DFT results

Task: estimate the HSE06 result for Y4HfC3N2 (Cm) (remark: doubtful: it includes the strain energy of another functional's geometry).
Answer: Y4HfN5–Y4HfC5 mixing energy (I4/m endmembers as reference) -5.027 meV per atom